DFT results

SnSiO<sub>4</sub> (No. 20), V<sub>O</sub>[0] center (site 2 of 2), 24 atoms per supercell, pure elements as reference | PBE | E<sub>f</sub>: 3.3 eV
ordered In0.5Ga0.25Al0.25N (I-4, no. 82), neutral interstitial O (O_i), 32-atom supercell, referenced to the pure elements | PBE | E<sub>f</sub>: 0.9 eV